According to r2SCAN+rVV10, Sn(100) on LiGaO2(010) (β-NaFeO2 structure) has an interfacial spacing d of 2.27 Å.
According to r2SCAN+rVV10, V(110) on MgTiO3(10−14) (ilmenite structure) has an interfacial spacing d of 1.20 Å.
At the r2SCAN+rVV10 level, RuAl(110) on TeO2(101) (paratellurite structure) shows an interfacial spacing d of 1.63 Å.
According to r2SCAN+rVV10, Ni(001) on BaSO4(100) (baryte structure) has an interfacial spacing d of 2.03 Å.
According to r2SCAN+rVV10, Au (111)/ZrO2 (110) (polar orthorhombic hafnia type) has an interfacial spacing d of 2.36 Å.
According to r2SCAN+rVV10, Ru (0001)/zircon-type YVO4 (110) has an interfacial spacing d of 1.83 Å.
According to r2SCAN+rVV10, Ni (111)/wolframite-type MgWO4 (−111) has an interfacial spacing d of 1.60 Å.
According to r2SCAN+rVV10, Mo (110)/monoclinic tungsten trioxide-type WO3 (−101) has an interfacial spacing d of 1.54 Å.